Computed values

hexagonal HfY2Zn6 (space group P6/mmm, no. 191) / r2SCAN meta-GGA / ρλ product along the least favorable axis: 22.2 ×10⁻¹⁶ Ω m² / charge-current spin polarization P_j: -11 %
BaCuBi3 (space group Pmn21) / r2SCAN+rVV10 / V_zz(Ba): 4.99 ×10²¹ V/m² / Ba-site field-gradient asymmetry parameter: 0.21 / absolute value of eQV_zz/h at the barium nucleus: 28.5 MHz / highest zero-field quadrupole resonance frequency of the Ba nuclei: 14.4 MHz / V_zz(Cu): -1.17 ×10²¹ V/m² / Cu-site field-gradient asymmetry parameter: 0.00
orthorhombic AlBa2SnTe5 (space group Cmc21, no. 36) / r2SCAN+rVV10 / 5p orbital population per Ba atom (occupied states): 6.0 / normalized first moment of the occupied Ba 5p projected density of states about E_F: -13.21 eV / 3p orbital population per Al atom (occupied states): 1.8 / 5s orbital population per Sn atom (occupied states): 1.7 / normalized first moment of the occupied Sn 5s projected density of states about E_F: -6.42 eV / 5p orbital population per Sn atom (occupied states): 2.1
hexagonal In4NaRb (space group P6/mmm, no. 191) / r2SCAN meta-GGA / absolute value of eQV_zz/h at the sodium nucleus: 0.706 MHz / highest zero-field quadrupole resonance frequency of the Na nuclei: 0.353 MHz / V_zz(In): 13.9 ×10²¹ V/m² / In-site field-gradient asymmetry parameter: 0.00 / absolute value of eQV_zz/h at the indium nucleus: 259 MHz / highest zero-field quadrupole resonance frequency of the In nuclei: 43.2 MHz